Calculated properties

According to DFT-PBEsol, the Fe-Co-Pd compound Fe3CoPd2 in P4/mmm, tetragonal has a density of states within about 0.2 eV of the Fermi level of 0.898 states/eV per atom, a spin polarisation near the Fermi level of -68.03 %, a shear modulus (Hill average) of 83.65 GPa, a Young's modulus (Hill average) of 220.2 GPa, an elastic constant C11 of 321.5 GPa and an elastic constant C12 of 94.40 GPa.
According to DFT-HSE06, the barium palladium zinc arsenide BaPdZnAs2 in I-4m2, tetragonal has a density of states within about 0.2 eV of the Fermi level of 0.436 states/eV per atom.